Q: What does PBEsol give for diffusion of the pair of substitutional Cl and a vacancy on Si sites along the Σ3 (112)[1-10] symmetric tilt grain boundary in fluorite CoSi2 (remark: not checked against measurements)?
A: The segregation energy of the defect from the CoSi2 lattice interior (negative = trapped at the boundary) is -1.57 eV.

Q: What does RPBE give for diffusion of the interstitial O along the coincidence interface of Si-terminated CoSi2(111) with Ta-terminated WC-type TaN(0001) (matched at 7:12 surface cells, rotated by 10.9°, TaN strained by -2.2% and -2.2%) (remark: the same calculation in r2SCAN missed its lab check; an idealized interface)?
A: The segregation energy of the defect from the CoSi2 lattice interior (negative = trapped at the boundary) is -1.48 eV.

Q: What does r²SCAN give for diffusion of the pair of substitutional Cl and a vacancy on Si sites along the coincidence interface of Si-terminated CoSi2(111) with β-Si3N4(0001) (matched at 4:1 surface cells, rotated by 0°, Si3N4 strained by -1.2% and -1.2%) (remark: this method missed its lab check; an idealized interface; depends on the coverage, as the cell is narrow)?
A: The segregation energy of the defect from the CoSi2 lattice interior (negative = trapped at the boundary) is -1.48 eV.